r2SCAN predicts that an As dangling bond (backed by three Ga) with added H near the interface of HfO2 on GaAs(110) (0.9 Å into the GaAs from interface 1, the upper (110) face of GaAs against HfO2) (remark: one site in one model; this method missed its lab check) has an As-H bond length, charge state 0 of 1.514 Å, a harmonic As–H stretching wavenumber in charge state 0 of 2180 cm-1, an anharmonic ν̃(As–H) stretch, charge state 0 of 2110 cm-1, a harmonic ω(As-D) at charge state 0 of 1553 cm-1 and an anharmonic As-D stretch wavenumber at charge state 0 of 1517 cm-1.
r2SCAN-D4//PBE0-D3(BJ) gives the gas-phase reaction Cr(CO)5(py) → Cr(CO)5 + pyridine (py: pyridine) (remark: this method missed its lab check) a DH_298 (bond dissociation enthalpy) of 144.2 kJ mol⁻¹.
HSE06 predicts that a C atom occupying an O lattice site in monoclinic gallium oxide (charge +3, spin 1/2, on the O site with 3 Ga at a mean 1.91 Å, about C1 symmetry, nucleus: O with 1 C at 1.40 Å and 2 Ga at 1.95 to 2.04 Å, 1.4 Å from the atom with the most spin) (remark: this charge is never the stable one) has a ¹⁷O A_iso of -24.1 MHz, an anisotropic ¹⁷O hyperfine coupling constant b (A∥ = a + 2b) of -17.1 MHz, a ¹⁷O quadrupole coupling constant of 8.33 MHz, an asymmetry parameter η of 0.74, a Voronoi atomic spin population ρ of 0.095 electrons and a site-projected net spin of s character (PAW sphere) of 0.003 electrons.
LDA on r2SCAN+rVV10 geometries predicts that a substitutional Mo atom occupying the Nb site at the (11-20) wall between 180° domains in R3c LiNbO3 (Y wall, defect charged +1, at (0, 0, 0) of the rhombohedral cell of the unpolarized parent, 82 Å² of wall for each defect) (remark: not checked against measurements) has an activation energy for motion of an equal area of pristine domain wall of 0.141 eV.